Computed values

harmonic transition-state theory on rev-vdW-DF2 gives the reaction SiIOCH(CH2N(CH3)2)(CH3)* → dmap* + SiI* on Ni/Si-terminated NiSi(111) (dmap: 1-dimethylamino-2-propoxide) (remark: this method missed its lab check on barriers; close to its periodic image, so may depend on the cell's size; the barrier may be too low, as DFT didn't follow the whole path) a log10 of the forward rate constant in s⁻¹ (200 °C) of 11.3, a log10 of the forward rate constant in s⁻¹ (300 °C) of 11.4, a log10 of the forward rate constant in s⁻¹ (400 °C) of 11.5 and a log10 of the backward rate constant in s⁻¹ (300 °C, per site at unit coverages) of 3.6.
r2SCAN+rVV10 predicts that MoF6 adsorbed on β-Si3N4(0001) with 6.0 OH and 6.0 NH per nm² (coverage 0.67 per nm², intact) (remark: the surface is metastable, as it has a lower form; a bond of the surface opens) has a deformation energy of the surface of 1.89 eV, a deformation energy of the adsorbate of 2.62 eV, an interaction energy of the deformed adsorbate and surface of -5.15 eV and a nonlocal dispersion term of the adsorption energy of -0.37 eV.